Computed values

Calculations on adsorbed Co atom (Co_ad) on free-standing monolayer 1T-HfS2 with DFT-HSE06 (remark: such sites, shapes and spins missed their lab check) yield a height of the Co atom above the sheet's outer atomic plane (charge +1) of 0.68 Å, a Bader charge of the Co atom (charge +1) of 0.64 e, a distance from the Co atom to its nearest neighbour, S (charge -1) of 2.20 Å, a height of the Co atom above the sheet's outer atomic plane (charge -1) of 0.43 Å and a Bader charge of the Co atom (charge -1) of 0.34 e.